Calculations on a neutral Mo antisite on the Se site (Mo_Se) (site 4 of 4) in orthorhombic WMo₃Se₈ (space group Pmm2) (24 atoms per supercell) with r2SCAN+rVV10 yield a theoretical gap between filled and empty levels of 0.126 eV.